According to B2GP-PLYP-D3(BJ)//ωB97X-D3(BJ), the EI channel yielding rearranged [N(Si(CH3)3)2]⁺ and neutral SiF<sub>3</sub> from gas-phase SiF<sub>3</sub>(N(Si(CH3)3)2), with 2 electrons outgoing (hmds: bis(trimethylsilyl)amido) (remark: not checked against measurements) has a thermodynamic energy threshold E<sub>thr</sub> at 0 K of 10.94 eV.